Relaxed structures from a DFT study of Al on N's site in a stack of amorphous Ta2O5 between TiN(001) electrodes with 5.2 more O per nm²

They can include metastable forms and reference structures, such as a clean host or a free molecule. Learned potentials proposed many of the starting structures, and made any amorphous part.

A periodic cell (AlN64O112Ta40Ti65), relaxed in r2SCAN:
282
Lattice="10.79 0 0 0 10.79 0 -1.1909 1.031 29.9205" pbc="T T T"
Ti 9.598 1.396 0.042
Ti 4.615 4.661 -0.001
Ti 10.401 7.959 0.031
Ti 7.088 2.964 0.106
Ti 0.559 3.838 0.112
Ti 6.306 7.201 0.097
Ti 1.293 10.485 0.131
N 2.571 4.259 0.227
N 7.521 0.921 0.314
N 0.925 1.778 0.294
N 5.016 2.577 0.273
N 9.177 3.392 0.31
N 6.732 5.061 0.305
N 0.046 5.934 0.257
N 4.187 6.791 0.27
N 8.358 7.572 0.264
N 1.751 8.438 0.286
N 5.9 9.264 0.31
N 10.015 10.069 0.305
N 3.366 0.146 0.39
Ti 5.46 0.532 0.41
N 9.609 1.362 2.334
N 7.107 3.014 2.321
N 0.479 3.858 2.289
Ti 2.555 4.268 2.318
N 4.626 4.691 2.299
Ti 6.717 5.107 2.331
N 8.776 5.507 2.33
Ti 0.045 5.927 2.312
N 2.131 6.341 2.296
Ti 4.199 6.754 2.315
N 6.287 7.163 2.32
Ti 8.357 7.585 2.346
N 10.428 7.996 2.303
Ti 1.745 8.404 2.333
N 3.797 8.836 2.339
N 7.946 9.656 2.35
N 1.29 10.49 2.311
Ti 3.346 0.127 2.393
N 5.457 0.537 2.356
Ti 7.567 0.931 2.398
Ti 0.906 1.789 2.353
N 2.965 2.203 2.379
Ti 4.994 2.647 2.379
Ti 9.193 3.44 2.351
Ti 5.877 9.205 2.406
Ti 10.007 10.071 2.35
Ti 5.461 0.547 4.448
Ti 0.462 3.87 4.437
N 2.548 4.273 4.42
Ti 4.622 4.682 4.442
N 0.049 5.929 4.421
N 4.205 6.755 4.441
N 1.705 8.417 4.408
Ti 1.285 10.487 4.444
N 7.532 0.953 4.504
Ti 9.59 1.373 4.468
N 0.877 1.783 4.45
Ti 2.962 2.197 4.525
N 5.04 2.622 4.469
Ti 7.115 3.039 4.497
N 9.184 3.445 4.463
N 6.696 5.099 4.467
Ti 8.77 5.516 4.456
Ti 2.128 6.346 4.456
Ti 6.282 7.16 4.49
N 8.349 7.585 4.468
Ti 10.421 7.991 4.473
Ti 3.785 8.838 4.5
N 5.867 9.246 4.508
Ti 7.949 9.662 4.516
N 10.009 10.082 4.458
N 3.37 10.91 4.472
Ti 0.834 1.786 6.535
Ti 5.059 2.681 6.546
Ti 2.541 4.283 6.517
Ti 0.009 5.897 6.517
Ti 1.676 8.413 6.465
Ti 9.984 10.12 6.549
Ti 7.56 0.974 6.613
N 9.589 1.383 6.637
N 2.953 2.205 6.604
Ti 9.18 3.456 6.577
N 0.467 3.859 6.587
N 4.627 4.684 6.596
Ti 6.712 5.111 6.572
N 8.758 5.52 6.598
N 2.115 6.34 6.559
Ti 4.23 6.699 6.551
Ti 8.329 7.572 6.605
N 10.4 8.006 6.582
N 3.779 8.824 6.559
Ti 5.884 9.253 6.554
N 1.279 10.5 6.592
Ti 3.344 10.923 6.552
N 5.461 0.557 6.658
N 7.118 3.046 6.656
N 6.271 7.176 6.69
N 7.929 9.673 6.701
N 1.666 8.41 8.54
Ti 3.548 8.784 8.547
N 0.905 1.773 8.617
Ti 2.921 2.183 8.572
N 9.236 3.483 8.65
N 2.544 4.27 8.581
N 0.039 5.921 8.596
N 4.19 6.714 8.641
N 3.352 10.924 8.585
N 7.532 0.984 8.726
Ti 2.114 6.318 8.682
N 8.33 7.58 8.672
Ti -0.331 7.995 8.68
N 10.015 10.127 8.7
Ti 5.437 0.782 8.766
N 5.013 2.68 8.751
Ti 0.472 3.886 8.79
N 6.691 5.112 8.767
Ti 6.267 6.962 8.828
Ti 1.261 10.517 8.844
Ti 7.186 3.106 8.885
Ti 8.095 9.706 8.903
Ti 9.647 1.417 9.006
Ti 4.45 4.632 9.137
Ti 8.859 5.576 9.122
Al 5.661 9.262 10.226
O 3.86 8.909 10.406
O -0.289 8.034 10.547
O 0.682 3.779 10.603
O 2.087 6.334 10.553
O 5.204 10.98 10.557
O 7.524 3.297 10.735
O 7.433 9.541 10.705
O 1.647 10.364 10.673
O 10.011 1.581 10.82
O 6.092 7.56 10.779
O 9.091 5.803 10.899
O 3.92 4.467 10.994
O 3.234 1.672 11.287
Ta 3.367 10.493 11.425
Ta 10.079 7.115 12.046
Ta 0.217 2.639 12.063
Ta 2.427 5.613 12.19
O 5.73 2.785 12.415
Ta 3.913 3.01 12.474
Ta 6.824 8.469 12.471
Ta 7.561 3.49 12.582
O 4.822 9.414 12.602
O 9.575 3.538 12.795
O 1.982 3.67 12.758
O 0.609 5.966 12.763
O 3.11 7.173 12.91
O 8.389 7.554 12.888
O 0.036 8.682 12.987
O 0.808 1.104 13.084
O 2.622 10.035 13.198
O 6.906 5.073 13.312
O 7.172 10.093 13.335
O 4.158 4.851 13.54
O 5.737 7.457 13.742
O 7.756 2.049 13.829
Ta 0.689 10.132 13.924
O 3.841 1.89 14.088
Ta 3.822 8.537 14.097
O 9.6 10.677 14.115
Ta 5.548 5.612 14.718
Ta 7.943 11.2 14.714
O 1.848 8.444 14.909
O 5.855 3.707 15.315
O 4.164 6.912 15.414
O 4.398 9.698 15.52
O 6.134 0.939 15.726
Ta 4.675 2.297 15.7
O 7.296 6.279 15.734
O 9.9 7.895 15.756
O 7.359 9.594 15.836
O 0.638 10.446 15.826
O 3.285 3.497 16.216
O 1.143 5.746 16.248
O 8.975 1.041 16.449
Ta 0.96 7.575 16.453
Ta 8.155 7.985 16.468
O 0.74 2.657 16.577
O 5.394 5.441 16.965
Ta 0.201 0.999 17.102
Ta 5.503 10.184 17.057
O 5.85 8.278 17.224
O 4.275 1.243 17.349
Ta 1.913 4.222 17.321
O 2.637 7.996 17.358
O 7.775 3.321 17.453
Ta 4.208 6.968 17.532
Ta 7.204 5.117 17.564
O 8.549 6.455 17.821
O 8.684 8.899 18.003
O 3.083 5.49 18.059
O 6.851 11.101 18.201
O 1.639 11.197 18.168
Ta 8.162 1.623 18.281
O 0.227 7.677 18.251
O 4.22 9.988 18.616
O 9.953 1.188 18.735
O 0.562 4.341 18.739
O 2.593 2.885 18.757
Ta 3.205 0.999 19.151
O 6.819 5.239 19.329
O 4.658 7.431 19.263
Ta 9.447 7.679 19.383
O 8.019 2.366 20.029
O 7.483 7.918 20.11
O 4.718 1.223 20.343
Ta 1.236 3.531 20.303
Ta 3.725 8.765 20.31
O 9.188 6.141 20.389
O 2.595 10.332 20.607
O 1.912 1.736 20.721
O 9.748 8.941 20.816
O 2.408 4.729 20.986
Ta 7.206 6.252 21.102
O 2.777 7.418 21.108
O 7.131 10.555 21.148
O -0.434 3.363 21.195
O 5.349 5.931 21.393
O 4.872 9.223 21.641
Ta 8.52 3.015 21.776
Ta 8.153 9.162 21.838
Ta 5.66 0.79 22
O 7.894 4.706 22.116
Ta 3.581 5.863 22.194
O 6.726 2.223 22.317
Ta 2.083 11.461 22.434
O 7.469 7.521 22.573
O 4.007 1.384 22.911
O 0.42 11.017 23.052
O 3.999 4.296 23.16
O 1.819 5.943 23.219
O 9.17 2.127 23.301
O 1.826 2.383 23.288
O 8.826 10.042 23.323
O 4.236 7.237 23.401
O 2.85 9.909 23.429
O 5.846 10.353 23.57
Ta 4.453 9.076 23.803
Ta 3.323 2.919 24.372
Ta 9.7 11.456 24.416
Ta 1.356 5.899 24.966
O 0.446 7.625 25.022
O 5.14 3.027 25.292
O 2.4 4.221 25.32
O 0.292 1.357 25.54
O -0.288 5.059 25.456
O 4.559 8.727 25.64
O 8.349 1.24 25.747
O 2.997 1.445 25.688
O 7.84 4.271 25.876
O 9.539 9.998 25.873
O 5.455 5.912 25.993
O 2.635 6.838 26.021
O 1.295 9.84 26.335
Ta 6.059 4.17 26.375
O 9.177 7.23 26.405
Ta -0.099 8.568 26.546
Ta 9.123 5.443 26.737
Ta 4.298 7.162 26.788
Ta 1.655 11.675 26.853
Ta 8.765 11.218 27.422
O 1.856 2.546 28.035
O 5.799 3.756 28.142
O 7.597 6.029 28.063
O 0.752 7.636 28.056
O 7.037 10.742 28.106
O -0.11 11.501 28.129
O 8.498 2.218 28.195
O -0.673 4.861 28.191
O 3.653 5.891 28.165
O 5.022 8.178 28.209
O 9.325 9.282 28.16
O 2.697 10.574 28.207
Ti 1.803 3.103 29.712
Ti 7.566 6.429 29.776
Ti 0.959 7.449 29.835
Ti 2.634 9.964 29.858
Ti 6.736 10.704 29.904

A periodic cell (AlN64O112Ta40Ti65), relaxed in r2SCAN:
282
Lattice="10.79 0 0 0 10.79 0 -1.1909 1.031 29.9205" pbc="T T T"
Ti 9.606 1.392 0.041
Ti 10.409 7.953 0.022
Ti 7.095 2.956 0.091
Ti 0.568 3.832 0.1
Ti 6.315 7.196 0.089
Ti 1.304 10.479 0.121
N 2.58 4.254 0.215
N 0.054 5.927 0.248
N 7.529 0.916 0.306
N 0.933 1.773 0.287
N 5.027 2.572 0.263
N 9.185 3.387 0.301
N 6.74 5.054 0.295
N 4.196 6.784 0.259
N 8.367 7.565 0.256
N 1.76 8.431 0.278
N 5.909 9.258 0.303
N 10.023 10.062 0.297
N 3.374 0.139 0.382
Ti 5.468 0.524 0.4
N 5.466 0.529 2.346
N 9.618 1.355 2.324
Ti 0.915 1.782 2.343
N 7.116 3.007 2.313
Ti 9.201 3.434 2.342
N 0.488 3.852 2.279
Ti 2.565 4.262 2.307
N 4.635 4.683 2.29
Ti 6.725 5.098 2.321
N 8.785 5.5 2.321
Ti 0.054 5.92 2.302
N 2.141 6.334 2.286
Ti 4.209 6.746 2.305
N 6.296 7.155 2.31
Ti 8.365 7.576 2.337
N 10.437 7.988 2.295
Ti 1.755 8.396 2.322
N 3.806 8.828 2.33
N 7.955 9.648 2.342
Ti 10.015 10.063 2.341
N 1.299 10.482 2.303
Ti 3.356 0.118 2.383
Ti 7.575 0.925 2.388
N 2.975 2.196 2.367
Ti 5.004 2.641 2.368
Ti 5.886 9.199 2.397
Ti 5.47 0.538 4.438
N 0.886 1.775 4.439
Ti 0.472 3.862 4.426
N 2.557 4.264 4.408
Ti 4.632 4.674 4.433
Ti 8.779 5.508 4.447
N 0.058 5.921 4.412
Ti 2.138 6.337 4.445
N 4.215 6.746 4.431
N 1.715 8.409 4.397
N 10.019 10.074 4.447
Ti 1.294 10.478 4.434
N 7.542 0.945 4.493
Ti 9.6 1.364 4.456
Ti 2.972 2.19 4.512
N 5.049 2.614 4.457
Ti 7.124 3.031 4.492
N 9.194 3.437 4.452
N 6.706 5.09 4.458
Ti 6.291 7.151 4.478
N 8.358 7.576 4.459
Ti 10.431 7.982 4.464
Ti 3.795 8.829 4.489
N 5.877 9.236 4.499
Ti 7.958 9.652 4.511
N 3.38 10.901 4.461
Ti 0.842 1.776 6.522
Ti 5.068 2.671 6.534
Ti 2.549 4.275 6.504
Ti 0.019 5.887 6.507
N 2.124 6.33 6.548
Ti 4.241 6.689 6.541
Ti 1.685 8.402 6.455
N 3.788 8.814 6.548
Ti 5.89 9.24 6.545
Ti 9.999 10.111 6.537
Ti 3.351 10.911 6.539
N 5.47 0.546 6.645
Ti 7.572 0.964 6.602
N 9.599 1.373 6.625
N 2.962 2.196 6.591
N 7.129 3.035 6.646
Ti 9.194 3.447 6.566
N 0.477 3.849 6.575
N 4.637 4.674 6.587
Ti 6.723 5.102 6.564
N 8.768 5.51 6.591
Ti 8.339 7.56 6.596
N 10.41 7.996 6.573
N 1.289 10.49 6.581
N 6.281 7.166 6.679
N 7.94 9.662 6.694
N 1.673 8.399 8.531
Ti 3.553 8.771 8.536
N 0.915 1.762 8.604
Ti 2.93 2.173 8.555
N 9.25 3.471 8.638
N 2.552 4.26 8.564
N 0.05 5.91 8.589
N 4.199 6.703 8.626
N 3.36 10.914 8.572
N 7.545 0.968 8.711
N 5.022 2.667 8.735
Ti 2.124 6.305 8.673
N 8.34 7.567 8.665
Ti -0.321 7.983 8.668
N 10.025 10.117 8.688
Ti 5.442 0.769 8.751
Ti 7.197 3.087 8.849
Ti 0.484 3.875 8.783
N 6.704 5.095 8.765
Ti 6.278 6.949 8.833
Ti 1.273 10.507 8.839
Ti 8.108 9.702 8.865
Ti 9.662 1.407 9.002
Ti 4.462 4.617 9.118
Ti 8.869 5.563 9.111
Al 5.666 9.25 10.181
O 3.868 8.898 10.396
O 2.116 6.327 10.545
O -0.274 8.021 10.541
O 5.213 10.964 10.541
O 0.706 3.76 10.591
O 7.564 3.227 10.715
O 6.098 7.559 10.744
O 7.436 9.543 10.697
O 1.655 10.353 10.665
O 10.044 1.556 10.812
O 9.1 5.785 10.893
O 3.932 4.438 10.959
O 3.249 1.651 11.297
Ta 3.376 10.475 11.424
Ta 10.082 7.106 12.035
Ta 0.258 2.611 12.056
Ta 2.442 5.601 12.182
O 5.761 2.783 12.406
Ta 6.86 8.539 12.434
Ta 3.944 3.002 12.462
Ta 7.611 3.455 12.546
O 4.819 9.43 12.608
O 2.001 3.657 12.746
O 0.621 5.961 12.746
O 9.611 3.506 12.783
O 3.117 7.155 12.929
O 8.386 7.57 12.858
O 0.016 8.685 12.988
O 0.829 1.085 13.095
O 6.976 5.079 13.238
O 2.619 10.012 13.197
O 7.184 10.13 13.338
O 4.187 4.853 13.456
O 5.755 7.483 13.684
O 7.757 2.077 13.863
Ta 0.683 10.112 13.94
O 3.877 1.933 14.108
Ta 3.829 8.534 14.098
O 9.6 10.702 14.136
Ta 5.628 5.641 14.573
Ta 7.945 11.22 14.755
O 1.839 8.43 14.891
O 5.793 3.851 15.407
O 4.268 6.844 15.443
O 4.381 9.692 15.518
O 6.109 0.982 15.739
Ta 4.66 2.364 15.738
O 7.152 6.253 15.824
O 9.814 7.885 15.784
O 7.32 9.612 15.837
O 0.611 10.383 15.859
O 3.217 3.507 16.21
O 1.059 5.77 16.231
Ta 0.917 7.604 16.449
O 8.954 1.021 16.475
Ta 8.079 7.994 16.525
O 0.692 2.635 16.574
Ta 0.183 0.974 17.116
Ta 5.47 10.216 17.069
Ta 1.837 4.251 17.3
O 2.612 7.975 17.318
O 5.823 8.313 17.253
O 4.251 1.283 17.355
O 7.729 3.272 17.489
O 5.38 5.389 17.462
Ta 4.206 6.953 17.549
Ta 7.191 5.08 17.719
O 8.492 6.49 17.888
O 2.961 5.529 18.038
O 8.633 8.934 18.024
O 6.815 11.101 18.222
O 1.636 11.202 18.178
Ta 8.149 1.603 18.329
O 0.201 7.723 18.255
O 4.185 10.024 18.623
O 9.952 1.163 18.749
O 0.504 4.338 18.735
O 2.555 2.911 18.753
Ta 3.179 1.042 19.164
O 4.611 7.466 19.279
Ta 9.44 7.714 19.407
O 7.048 5.091 19.533
O 8.039 2.344 20.07
O 7.47 7.909 20.154
O 4.707 1.263 20.346
Ta 1.23 3.571 20.3
Ta 3.701 8.8 20.324
O 9.267 6.228 20.49
O 2.58 10.376 20.632
O 1.903 1.779 20.737
O 9.714 9.027 20.804
O 2.415 4.772 20.962
O 2.759 7.455 21.133
O 7.1 10.586 21.145
O -0.43 3.398 21.212
Ta 7.248 6.262 21.191
O 5.376 5.961 21.41
O 4.863 9.24 21.648
Ta 8.533 3.05 21.808
Ta 8.131 9.201 21.844
Ta 5.656 0.84 22
O 7.952 4.742 22.23
Ta 3.59 5.889 22.183
O 6.721 2.271 22.327
Ta 2.078 11.489 22.444
O 7.49 7.57 22.635
O 3.998 1.419 22.913
O 0.418 11.034 23.065
O 3.996 4.318 23.15
O 1.827 5.949 23.216
O 9.176 2.155 23.318
O 1.816 2.41 23.303
O 8.81 10.091 23.322
O 4.23 7.259 23.401
O 2.853 9.941 23.443
O 5.837 10.393 23.564
Ta 4.457 9.102 23.796
Ta 3.326 2.943 24.369
Ta 9.702 11.472 24.423
Ta 1.367 5.914 24.961
O 0.45 7.637 25.012
O 5.149 3.041 25.28
O 2.418 4.247 25.331
O -0.275 5.066 25.447
O 0.296 1.372 25.551
O 4.586 8.742 25.633
O 3.004 1.462 25.684
O 8.349 1.248 25.753
O 7.85 4.276 25.864
O 9.547 10.007 25.87
O 5.465 5.921 25.979
O 2.642 6.867 26.016
O 1.303 9.848 26.329
Ta 6.069 4.18 26.365
O 9.186 7.234 26.402
Ta -0.09 8.575 26.538
Ta 9.134 5.446 26.725
Ta 4.311 7.176 26.77
Ta 1.666 11.683 26.846
Ta 8.771 11.219 27.422
O 1.864 2.547 28.033
O 0.76 7.636 28.047
O 5.81 3.755 28.131
O 3.665 5.892 28.149
O 7.603 6.026 28.053
O 7.043 10.739 28.101
O -0.101 11.497 28.129
O 8.507 2.217 28.194
O -0.667 4.858 28.18
O 5.031 8.178 28.202
O 9.332 9.28 28.153
O 2.709 10.573 28.199
Ti 1.812 3.101 29.711
Ti 7.573 6.423 29.766
Ti 0.968 7.443 29.824
Ti 2.644 9.958 29.847
Ti 3.435 5.69 29.898
Ti 6.744 10.698 29.896

A periodic cell (N65O112Ta40Ti65), relaxed in r2SCAN:
282
Lattice="10.79 0 0 0 10.79 0 -1.1909 1.031 29.9205" pbc="T T T"
Ti 4.673 4.661 0.011
Ti 10.463 7.963 0.05
Ti 7.988 9.672 0.005
Ti 9.659 1.397 0.06
Ti 7.151 2.969 0.113
Ti 0.623 3.84 0.131
Ti 6.366 7.201 0.109
Ti 1.345 10.485 0.139
N 2.629 4.263 0.247
N 7.583 0.924 0.327
N 0.989 1.777 0.314
N 5.074 2.58 0.29
N 9.239 3.393 0.328
N 6.79 5.061 0.32
N 0.114 5.937 0.28
N 4.245 6.79 0.293
N 8.417 7.57 0.278
N 1.812 8.44 0.311
N 5.958 9.265 0.319
N 10.081 10.07 0.324
N 3.431 0.146 0.411
Ti 5.528 0.536 0.424
N 7.171 3.015 2.335
N 0.548 3.859 2.312
Ti 2.618 4.267 2.345
N 4.688 4.689 2.328
Ti 6.782 5.104 2.349
N 8.84 5.507 2.344
Ti 0.113 5.93 2.338
N 2.201 6.343 2.33
Ti 4.262 6.757 2.327
N 6.347 7.164 2.333
N 10.499 7.997 2.326
N 1.363 10.49 2.335
Ti 3.409 0.124 2.414
N 5.522 0.537 2.37
Ti 7.632 0.943 2.408
N 9.679 1.364 2.352
Ti 0.975 1.79 2.373
N 3.031 2.203 2.411
Ti 5.06 2.639 2.39
Ti 9.261 3.447 2.369
Ti 8.421 7.574 2.364
Ti 1.818 8.406 2.356
N 3.863 8.835 2.37
Ti 5.936 9.215 2.415
N 8.011 9.659 2.363
Ti 10.083 10.069 2.372
Ti 5.536 0.555 4.442
N 0.122 5.929 4.448
N 1.781 8.42 4.45
N 7.602 0.958 4.511
Ti 9.659 1.376 4.48
N 0.954 1.784 4.479
N 5.107 2.618 4.511
Ti 7.167 3.036 4.505
N 9.252 3.446 4.483
Ti 0.545 3.862 4.463
N 2.62 4.271 4.457
Ti 4.684 4.68 4.469
N 6.762 5.097 4.49
Ti 8.837 5.517 4.474
Ti 2.203 6.341 4.49
N 4.275 6.755 4.474
Ti 6.349 7.155 4.488
N 8.421 7.581 4.474
Ti 10.497 7.996 4.49
Ti 3.863 8.832 4.535
N 5.94 9.246 4.523
Ti 8.03 9.664 4.522
N 10.087 10.086 4.467
Ti 1.358 10.496 4.473
N 3.45 10.91 4.514
Ti 3.048 2.203 4.56
Ti 0.085 5.907 6.543
Ti 1.811 8.435 6.535
Ti 10.122 10.131 6.535
N 5.536 0.546 6.633
Ti 7.592 1.002 6.627
N 9.671 1.388 6.628
Ti 0.934 1.785 6.584
Ti 5.125 2.618 6.64
Ti 9.251 3.463 6.602
N 0.542 3.86 6.611
Ti 2.634 4.274 6.567
N 4.694 4.673 6.613
Ti 6.758 5.094 6.612
N 8.825 5.515 6.617
N 2.196 6.341 6.594
Ti 4.314 6.722 6.592
Ti 8.388 7.535 6.595
N 10.494 8.01 6.595
N 3.875 8.825 6.638
Ti 5.93 9.279 6.569
N 8.026 9.678 6.649
N 1.378 10.504 6.619
Ti 3.467 10.91 6.62
N 3.037 2.193 6.671
N 7.179 3.044 6.672
N 6.342 7.169 6.674
N 0.967 1.782 8.64
N 2.613 4.263 8.621
N 0.097 5.936 8.606
N 8.39 7.594 8.65
N 1.756 8.423 8.595
Ti 8.138 9.697 8.633
N 7.637 1.007 8.705
Ti 3.022 2.167 8.683
N 9.291 3.482 8.658
Ti 2.171 6.341 8.722
N 4.25 6.689 8.679
Ti -0.249 8.008 8.693
Ti 3.743 8.793 8.739
N 10.073 10.126 8.666
N 3.463 10.916 8.684
N 5.095 2.618 8.8
Ti 0.544 3.886 8.831
N 6.742 5.115 8.76
N 5.921 9.244 8.813
Ti 7.2 3.095 8.902
Ti 6.296 7.016 8.908
Ti 1.311 10.496 8.916
Ti 9.704 1.43 9.012
Ti 8.896 5.577 9.101
Ti 5.563 0.553 9.194
Ti 4.497 4.631 9.226
O 6.678 9.663 9.991
O 0.667 3.836 10.637
O 2.044 6.361 10.572
O -0.384 8.084 10.559
O 3.678 8.877 10.579
O 7.505 3.25 10.735
O 1.56 10.439 10.698
O 10.014 1.587 10.816
O 6.165 7.302 10.79
O 5.051 0.494 10.889
O 9.04 5.81 10.871
O 3.873 4.512 11.015
O 2.98 1.79 11.222
Ta 3.347 10.476 11.464
Ta 0.177 2.661 12.09
Ta 9.895 7.202 12.05
Ta 2.257 5.643 12.23
Ta 6.405 8.4 12.278
O 5.625 2.861 12.37
Ta 3.791 3.013 12.427
Ta 7.472 3.487 12.589
O 0.446 6.014 12.746
O 8.153 7.746 12.673
O 9.502 3.527 12.782
O 1.886 3.711 12.825
O 4.674 9.448 12.759
O 7.08 10.193 12.877
O 2.968 7.171 12.965
O -0.084 8.692 13.018
O 0.697 1.15 13.158
O 2.471 10.047 13.222
O 6.844 5.08 13.331
O 4.06 4.864 13.563
O 5.6 7.41 13.681
O 7.629 2.056 13.809
Ta 0.568 10.16 13.94
O 3.771 1.864 14.025
O 9.46 10.681 14.071
Ta 3.636 8.535 14.181
Ta 7.7 11.048 14.399
Ta 5.452 5.572 14.699
O 1.727 8.44 14.937
O 5.769 3.666 15.293
O 4.09 6.918 15.433
O 6.021 0.841 15.633
O 7.315 9.479 15.554
O 4.228 9.689 15.585
Ta 4.599 2.253 15.654
O 7.218 6.274 15.713
O 9.835 7.84 15.722
O 0.528 10.444 15.831
O 3.203 3.454 16.18
O 1.069 5.719 16.256
Ta 8.078 7.966 16.398
O 8.94 1.069 16.487
Ta 0.865 7.544 16.475
O 0.658 2.668 16.575
O 5.329 5.423 16.937
Ta 0.087 1.012 17.097
Ta 5.388 10.181 17.077
O 5.797 8.308 17.204
O 4.213 1.25 17.338
Ta 1.847 4.186 17.3
O 7.698 3.323 17.449
O 2.556 7.961 17.367
Ta 4.13 6.936 17.527
Ta 7.141 5.117 17.55
O 8.489 6.447 17.794
O 8.576 8.908 17.929
O 3.032 5.459 18.045
O 6.783 11.085 18.141
Ta 8.115 1.602 18.221
O 0.134 7.704 18.25
O 1.568 11.196 18.167
O 4.129 9.991 18.611
O 2.531 2.88 18.749
O 0.511 4.344 18.737
O 9.904 1.191 18.767
Ta 3.11 0.996 19.138
O 4.598 7.445 19.244
O 6.743 5.26 19.312
Ta 9.33 7.709 19.349
O 7.982 2.372 20.007
O 7.398 7.938 20.095
O 4.658 1.209 20.332
Ta 1.182 3.538 20.299
Ta 3.657 8.755 20.308
O 9.115 6.165 20.357
O 2.536 10.33 20.62
O 1.863 1.742 20.729
O 9.668 8.954 20.795
O 2.364 4.728 20.982
Ta 7.149 6.255 21.081
O 2.718 7.408 21.111
O 7.092 10.564 21.128
O -0.474 3.381 21.206
O 5.291 5.933 21.377
O 4.823 9.202 21.625
Ta 8.468 3.005 21.737
Ta 8.097 9.171 21.843
Ta 5.618 0.794 21.965
O 7.838 4.7 22.072
Ta 3.538 5.854 22.184
O 6.673 2.229 22.302
Ta 2.058 11.462 22.438
O 7.421 7.519 22.557
O 3.98 1.379 22.916
O 3.98 4.286 23.146
O 0.402 11.003 23.07
O 1.79 5.92 23.233
O 9.127 2.091 23.269
O 1.805 2.378 23.304
O 8.789 10.04 23.331
O 4.194 7.228 23.397
O 2.829 9.907 23.431
O 5.824 10.335 23.532
Ta 4.431 9.067 23.787
Ta 3.326 2.911 24.361
Ta 9.681 11.455 24.401
Ta 1.37 5.88 24.988
O 0.475 7.618 25.042
O 5.146 3.034 25.29
O 2.411 4.207 25.332
O -0.273 5.049 25.479
O 0.284 1.354 25.552
O 4.572 8.721 25.63
O 3.008 1.438 25.683
O 8.352 1.231 25.761
O 7.856 4.273 25.898
O 9.562 9.991 25.879
O 5.486 5.919 26.006
O 2.66 6.816 26.042
O 1.325 9.841 26.337
Ta 6.071 4.168 26.377
O 9.211 7.224 26.432
Ta -0.071 8.569 26.555
Ta 9.145 5.439 26.766
Ta 4.325 7.172 26.79
Ta 1.661 11.677 26.84
Ta 8.804 11.22 27.427
O 1.898 2.542 28.046
O 7.642 6.039 28.095
O 0.8 7.648 28.072
O 7.087 10.741 28.127
O -0.068 11.498 28.148
O 8.554 2.217 28.212
O 5.841 3.757 28.151
O -0.63 4.864 28.211
O 3.696 5.889 28.183
O 5.053 8.178 28.219
O 9.374 9.285 28.178
O 2.722 10.573 28.21
Ti 1.863 3.099 29.717
Ti 7.623 6.436 29.806
Ti 1.015 7.449 29.842
Ti 2.694 9.974 29.855
